DFT results

Within r²SCAN, Zn4OS3 in P-43m is found to have a formation energy of -1.07 eV per atom. Within r2SCAN+rVV10, Sr8PdN4 in R-3m is found to have a formation energy of -0.69 eV per atom. tetragonal Ni4Fe5 in I4/mmm, no. 139 was studied in r²SCAN, where its formation energy equals -0.05 eV per atom. ZnCoFe4O8 in R3m was studied in r2SCAN+U, where its formation energy equals -1.64 eV per atom. tetragonal Al8Cu4Lu in I4/mmm, no. 139 was studied in r²SCAN, where its formation energy equals -0.32 eV per atom. Within r²SCAN, Mg2Pd3In3 in R-3m is found to have a formation energy of -0.57 eV per atom. Within rev-vdW-DF2, Sr3Ir in Pnma is found to have a formation energy of -0.20 eV per atom. La12Co5Ru in C2/m was studied in r2SCAN+rVV10, where its formation energy equals 0.04 eV per atom. orthorhombic AlLaBaO4 in P212121, no. 19 was studied in HSE06, where its formation energy equals -3.23 eV per atom. Within r²SCAN, monoclinic Pt8YAs2 in C2/m, no. 12 is found to have a formation energy of -0.54 eV per atom. Within r2SCAN+rVV10, tetragonal Pt2Sc3 in I4/mmm, no. 139 is found to have a formation energy of -1.04 eV per atom. tetragonal CrNa4O5 in I4, no. 79 was studied in r²SCAN, where its formation energy equals -1.82 eV per atom. tetragonal BeCd3Se4 in I-42m, no. 121 was studied in HSE06, where its formation energy equals -0.78 eV per atom. Mo3Se4 in R-3 was studied in r²SCAN, where its formation energy equals -0.60 eV per atom. Within r²SCAN, orthorhombic GaDy3S6 in Cmc21, no. 36 is found to have a formation energy of -2.02 eV per atom. orthorhombic Mn3V2Ti3 in Immm, no. 71 was studied in r²SCAN, where its formation energy equals -0.10 eV per atom.